We ran r2SCAN on monoclinic Zn3Ir2Mg2 (space group C2/m) and found that its ε′(633 nm) is -8.8 and its Im(ε) at 633 nm is 18. We ran r2SCAN on Zr5MoRh4 (space group P4/mmm) and found that its ε′(633 nm) is -3.1 and its Im(ε) at 633 nm is 18.